Simulation summary

| Compound | Symmetry | Functional | Volume [Å³/atom] |
|---|---|---|---|
| ZrGaAcO5 | C2/c, monoclinic | r2SCAN meta-GGA | 14 |